Q: What does MACE-MPA-0 (machine-learned potential) give for Ca4PBiO (I4mm)?
A: The elastic constant C44 is 31.05 GPa.